B3LYP gives Li2ZnAl2(CN2)5 (C222) a total magnetic moment per atom of 0.0 Bohr magnetons per atom.
HSE gives ZnAlON (Pmc2_1) a lattice thermal conductivity along the most conductive direction at 300 K from the Boltzmann transport equation with HSE06 of 29.89 W/mK.